harmonic transition-state theory on r2SCAN+rVV10//rev-vdW-DF2 gives the reaction Rh(acac)(cod)* → Rh(cod)* + acac* on Rh(111) precovered with 5.1 O per nm² (1.57 nm² cell, acac: acetylacetonate, cod: 1,5-cyclooctadiene) (remark: the same calculation in rev-vdW-DF2 missed its lab check on clean surfaces' barriers; DFT didn't follow the whole path; the slab's lower magnetic state isn't used; may be too fast, as any rise to the separated fragments isn't counted) a log10 k_fwd (s⁻¹) at 200 °C of 10.6, a log10 k_fwd (s⁻¹) at 300 °C of 11.3, a log10 k_fwd (s⁻¹) at 400 °C of 11.8 and a log10(reaction probability per collision from the gas) at 300 °C, site blocking by the layer ignored of 0.0. harmonic transition-state theory on r2SCAN+rVV10//rev-vdW-DF2 predicts that the reaction Ir(acac)3* → Ir(CH3C(O)CC(CH3)O)(acac)2* + H* on Ir(211) precovered with 5.5 NH per nm² (1.82 nm² cell, acac: acetylacetonate) (remark: the same calculation in rev-vdW-DF2 missed its lab check on clean surfaces' barriers; the layer rearranges into a higher form than its reference, and a lower one may exist; the search may have missed a lower arrangement of the layer; may be too fast, as any rise to the separated fragments isn't counted) has a log10 k_fwd (s⁻¹) at 200 °C of 5.0, a log10 k_fwd (s⁻¹) at 300 °C of 6.4 and a log10 k_fwd (s⁻¹) at 400 °C of 7.4. harmonic transition-state theory on RPBE//rev-vdW-DF2 predicts that the reaction Mo(CH2CHCH2)Cp(CO)2* → Mo(CH2CHCH2)(CO)2* + (Cp)* on Mo(110) precovered with 1.1 (Cp) per nm² (surface cell area 1.75 nm²) (remark: it may split as it lands; the saddle has no imaginary mode on a rigid slab; a lower path may have been missed; DFT didn't follow the whole path; may be too fast, as any rise to the separated fragments isn't counted) has a log10 k_fwd (s⁻¹) at 200 °C of -11.7, a log10 k_fwd (s⁻¹) at 300 °C of -7.4 and a log10 k_fwd (s⁻¹) at 400 °C of -4.4.